We ran HSE06 on substitutional magnesium on the titanium site paired with substitutional nitrogen on the oxygen site in anatase (titanium(IV) oxide) (charge 0, spin 1/2, about Cs symmetry, nucleus: Ti with 5 O at 1.77 to 2.06 Å and 1 N at 2.02 Å, 2.02 Å from the atom with the most spin) and found that its ⁴⁷Ti Fermi contact term a_iso is 3.43 MHz, its ⁴⁷Ti anisotropic hyperfine coupling b (A∥ = a + 2b) is 0.38 MHz, its ∫(ρ↑ − ρ↓) dV over the atom's Voronoi cell is 0.001 electrons, its local s-channel spin population (PAW-sphere projection) is -0.001 electrons, its p-orbital spin population in the atom's PAW sphere is -0.002 electrons and its atomic d spin population ρ_d (PAW sphere) is -0.001 electrons.
When substitutional titanium on the hafnium site paired with the nitrogen interstitial in monoclinic hafnium(IV) oxide (space group P2_1/c, No. 14) (charge 0, spin 1/2, about C1 symmetry, nucleus: Ti with 7 O at 1.94 to 2.54 Å and 1 N at 2.04 Å, part of the defect, 2.04 Å from the atom with the most spin) is calculated with HSE06 (remark: transition-metal guests' couplings missed their lab check; this charge is never the stable one; much of the isotropic part may be the PAW potential's error; the orbital term is left out, and may be large), the ⁴⁷Ti Fermi contact term a_iso is 1.92 MHz.